According to r2SCAN+U, CaO2V [No. 166] has a total magnetic moment per atom of 0.00 Bohr magnetons per atom.
According to r2SCAN meta-GGA, Co8H [No. 166] has a total magnetic moment per atom of 0.00 Bohr magnetons per atom.
At the r2SCAN+rVV10 level, Bi2OSr4 [No. 139] shows a total magnetic moment per atom of 0.00 Bohr magnetons per atom.
At the r2SCAN meta-GGA level, BaPuO3 [Pnma] (remark: the magnetic order is undecided) shows a total magnetic moment per atom of 0.80 Bohr magnetons per atom.